MACE-MPA-0 (machine-learned potential) predicts that Pd2Ni2Zn3 (space group R-3m) has an average volume per atom of 13 Å³ per atom.
MACE-MPA-0 (machine-learned potential) gives Ca2GaSi (space group Amm2) an average volume per atom of 25 Å³ per atom.